Compound & Symmetry & Method & Remark & net magnetization [Bohr magnetons per atom] \\
\hline
NbRh3Pd2 & P-3m1 & r²SCAN & - & 0.0 \\
CaAu$_2$AsTe & P3m1, #156 & r²SCAN & - & 0.0 \\
Sb4Te3Se3 & Cm & r2SCAN+rVV10 & - & 0.0 \\
CaAgAsO4 & Cmcm & r²SCAN & - & 0.0 \\
Ba$_2$CdCrO$_6$ & Fm$\bar{3}$m, #225 & r2SCAN+U & - & 0.0 \\
Mg8CdMo15O32 & Cm & r2SCAN+U & - & 0.0 \\
SnGe$_2$Si & P$\bar{4}$m2, #115 & r²SCAN & - & 0.0 \\
cobalt(II) orthoborate kotoite & - & r2SCAN+U & the magnetic order is undecided & 0.3 \\
Cs$_{17}$LiPr$_{18}$S$_{36}$ & P3m1, #156 & HSEsol & 4f moments left out & 0.0 \\
PbMg$_4$O$_5$ & I4/m, #87 & HSE & - & 0.0 \\
MoGaAl & Fdd2 & HSE & - & 0.0 \\
Nd$_4$Sm$_2$O$_9$ & C2/m, #12 & r²SCAN & 4f moments left out & 0.0 \\
GaNbO$_2$ & P$\bar{6}$m2, #187 & r²SCAN & - & 0.0 \\
GdAg$_{12}$Cd$_{11}$ZnGa$_{11}$Te$_{36}$ & Cm, #8 & r2SCAN+rVV10 & the magnetic order is undecided & 0.1 \\
copper difluoride & Pnnm, #58 & r2SCAN+rVV10 & - & 0.3 \\
beta-Mn-type Mo$_3$Al$_2$C & - & GGA-PBEsol & - & 0.0 \\